DFT results

the second intermediate in the aqueous cleavage of the Si-O bond of Si(OSiH3)(OH)2-OSiH3 (a cluster model of SiO2) by H3PO4, 4 further explicit waters, etchant at 1 mol/L, associative path; at this point: adduct by B3LYP-D4/C-PCM => Si-O distance (bond to the leaving group) 1.966 Å
third intermediate in the aqueous cleavage of the Si-O bond of SiF3-OAl(OH)2(H2O) (a cluster model of a silicate of Al) by water (helped by H3PO4), 3 further explicit waters, etchant at 1 mol/L, associative path; at this point: adduct by B3LYP-D4/C-PCM => Si-O distance (bond to the leaving group) 1.827 Å
second transition state in the aqueous cleavage of the Si-O bond of Si(OH)3-OC(O)CH3 (a cluster model of deposited SiO2) by HF, 3 further explicit waters, etchant at 1 mol/L, associative path; at this point: H transfer by B3LYP-D4/C-PCM => Si-O distance (bond to the leaving group) 1.870 Å, magnitude of the imaginary frequency 113 cm-1
second intermediate in the aqueous cleavage of the Si-O bond of Si(OH)3-OAs(OH)2 (a cluster model of arsenic-doped oxide) by two HF, 3 further explicit waters, etchant at 1 mol/L, its parts already together, associative path; at this point: adduct by B3LYP-D4/C-PCM => Si-O distance (bond to the leaving group) 1.851 Å, Si-F distance (new bond) 1.708 Å, angle between the new bond and the bond to the leaving group 178 degrees
transition state of the gas-phase ligand exchange MoO2(acac)2 + SiH2Cl2 → MoO2(acac)Cl + SiH2ClOC(CH3)(CHC(CH3)(O)), singlet path; acac: acetylacetonate by ωB97X-D3(BJ) => Si-O distance (forming bond) 1.86 Å, Si-O Mayer bond order (forming bond) 0.63
the second transition state in the aqueous cleavage of the Si-O bond of Si(C(CH3)3)(OH)2-OSiH3 (a cluster model of a low-k film or a silane's monolayer) by water, 3 further explicit waters, in pure water, associative path; at this point: Si-O breaks and H transfer by B3LYP-D4/C-PCM => Si-O distance (bond to the leaving group) 1.885 Å, magnitude of the imaginary frequency 184 cm-1
third transition state in the aqueous cleavage of the Si-O bond of SiF3-OHf(OH)3 (a cluster model of a silicate of Hf) by water (helped by H3PO4), 3 further explicit waters, etchant at 1 mol/L, associative path; at this point: Si-O forms by B3LYP-D4/C-PCM => Si-O distance (bond to the leaving group) 1.769 Å, magnitude of the imaginary frequency 71 cm-1, Si-O distance (forming bond) 3.160 Å, angle between the forming bond and the bond to the leaving group 85 degrees
third transition state in the aqueous cleavage of the Si-O bond of Si(OSiH3)3-OH (a cluster model of SiO2) by water (helped by F⁻), 3 further explicit waters, etchant at 1 mol/L, associative path; at this point: Si-O breaks by B3LYP-D4/C-PCM => Si-O distance (bond to the leaving group) 2.237 Å, magnitude of the imaginary frequency 89 cm-1
third intermediate in the aqueous cleavage of the Si-O bond of Si(OSiH3)F2-OSiH3 (a cluster model of SiO2) by acid hydrolysis with H3O⁺, 2 further explicit waters, etchant at 1 mol/L, associative path; at this point: adduct by B3LYP-D4/C-PCM => Si-O distance (bond to the leaving group) 1.929 Å
the first intermediate in the aqueous cleavage of the Si-O bond of SiF-O at a corner of the prism Si6O9, on the edge between its two triangles, whose other corners bear H (a cluster model of SiO2) by F⁻, 3 further explicit waters, etchant at 1 mol/L, associative path; at this point: adduct by B3LYP-D4/C-PCM => Si-O distance (bond to the leaving group) 1.670 Å
transition state 1 in the aqueous-phase Si–O scission of the SiO2 model cluster Si(OH)3-OSi(OH)3 by HF, 2 further explicit waters, etchant at 1 mol/L, associative path; at this point: Si-F forms and H transfer by B3LYP-D4/C-PCM => Si-O distance (bond to the leaving group) 1.651 Å, magnitude of the imaginary frequency 173 cm-1, Si-F distance (forming bond) 2.116 Å, angle between the forming bond and the bond to the leaving group 83 degrees
the intermediate in the aqueous cleavage of the Si-O bond of Si(CH2CH2CF3)(CH3)2-OSiH3 (a cluster model of a silylated oxide or low-k film) by OH⁻, 3 further explicit waters, etchant at 1 mol/L, associative path; at this point: adduct by B3LYP-D4/C-PCM => Si-O distance (bond to the leaving group) 1.848 Å
first transition state in the aqueous cleavage of the Si-O bond of Si(OH)3-OAs(OH)2 (a cluster model of arsenic-doped oxide) by H3PO4 with H3O⁺, 3 further explicit waters, etchant at 1 mol/L, its parts already together, associative path; at this point: Si-O forms and H transfer by B3LYP-D4/C-PCM => Si-O distance (bond to the leaving group) 1.651 Å, magnitude of the imaginary frequency 453 cm-1, Si-O distance (forming bond) 1.927 Å, angle between the forming bond and the bond to the leaving group 86 degrees
earliest intermediate in the cleavage of the Si-O bond joining SiF3 to OSi(OH)3 (a SiO2 cluster model) by aqueous H2O2 that keeps its O-O bond, 3 further explicit waters, etchant at 1 mol/L, associative path; at this point: adduct by B3LYP-D4/C-PCM => Si-O distance (bond to the leaving group) 1.644 Å
first transition state in the aqueous cleavage of the Si-O bond of Si(OH)2-O in the ring Si(OH)2O(SiH2O)2 (a cluster model of strained SiO2) by HF with HCl, 3 further explicit waters, etchant at 1 mol/L, its parts already together, associative path; at this point: Si-F forms and H transfer by B3LYP-D4/C-PCM => Si-O distance (bond to the leaving group) 1.646 Å, magnitude of the imaginary frequency 216 cm-1, Si-F distance (forming bond) 2.136 Å, angle between the forming bond and the bond to the leaving group 82 degrees
second intermediate in the aqueous cleavage of the Si-O bond of Si(OH)3-OAs(OH)2 (a cluster model of arsenic-doped oxide) by HF with HCl, 3 further explicit waters, etchant at 1 mol/L, its parts already together, associative path; at this point: adduct by B3LYP-D4/C-PCM => Si-O distance (bond to the leaving group) 1.733 Å, Si-F distance (new bond) 1.691 Å, angle between the new bond and the bond to the leaving group 90 degrees
the second transition state in the aqueous cleavage of the Si-O bond of Si(GeH3)3-OH (a cluster model of SiGe) by water (helped by H3PO4), 3 further explicit waters, etchant at 1 mol/L, associative path; at this point: Si-O breaks and 2 H transfers by B3LYP-D4/C-PCM => Si-O distance (bond to the leaving group) 2.360 Å, magnitude of the imaginary frequency 77 cm-1
first transition state in the aqueous cleavage of the Si-O bond of Si(OSiH3)2(O⁻)-OSiH3 (a cluster model of SiO2 in an alkali) by HF, 3 further explicit waters, etchant at 1 mol/L, associative path; at this point: Si-F forms by B3LYP-D4/C-PCM => Si-O distance (bond to the leaving group) 1.639 Å, magnitude of the imaginary frequency 117 cm-1, Si-F distance (forming bond) 2.265 Å, angle between the forming bond and the bond to the leaving group 81 degrees
the third intermediate in the aqueous cleavage of the Si-O bond of SiF3-OHf(OH)3 (a cluster model of a silicate of Hf) by HF with H3O⁺, 3 further explicit waters, etchant at 1 mol/L, its parts already together, associative path; at this point: adduct by B3LYP-D4/C-PCM => Si-O distance (bond to the leaving group) 1.803 Å
second transition state in the aqueous cleavage of the Si-O bond of Si(CH3)(OH)2-OSiH3 (a cluster model of a low-k organosilicate) by acid hydrolysis with H3O⁺, 1 further explicit water, etchant at 1 mol/L, associative path; at this point: Si-O breaks and H transfer by B3LYP-D4/C-PCM => Si-O distance (bond to the leaving group) 2.248 Å, magnitude of the imaginary frequency 110 cm-1
fourth intermediate in the aqueous cleavage of the Si-O bond of Si(NH2)2(OH)-OSiH3 (a cluster model of silicon oxynitride) by water (helped by NH3), 3 further explicit waters, etchant at 1 mol/L, associative path; at this point: adduct by B3LYP-D4/C-PCM => Si-O distance (bond to the leaving group) 1.655 Å
transition state 2 of the aqueous-phase Si(OH)3-OSi(OH)3 + HF reaction (Si–O scission, cluster model of SiO2), 2 further explicit waters, etchant at 1 mol/L, associative path; at this point: H transfer by B3LYP-D4/C-PCM => Si-O distance (bond to the leaving group) 1.840 Å, magnitude of the imaginary frequency 521 cm-1
the first transition state in the aqueous cleavage of the Si-O bond of Si(NH2)(OH)2-OSiH3 (a cluster model of silicon oxynitride) by HF with HCl, 3 further explicit waters, etchant at 1 mol/L, its parts already together, associative path; at this point: Si-F forms by B3LYP-D4/C-PCM => Si-O distance (bond to the leaving group) 1.612 Å, magnitude of the imaginary frequency 174 cm-1, Si-F distance (forming bond) 2.407 Å, angle between the forming bond and the bond to the leaving group 82 degrees
first transition state for wet HF cleavage of the Si-O bond in Si(CH3)(OH)2-OSiH3, a low-k organosilicate cluster model, in water, 4 further explicit waters, etchant at 1 mol/L, associative path; at this point: Si-F forms by B3LYP-D4/C-PCM => Si-O distance (bond to the leaving group) 1.691 Å, magnitude of the imaginary frequency 163 cm-1, Si-F distance (forming bond) 2.193 Å, angle between the forming bond and the bond to the leaving group 174 degrees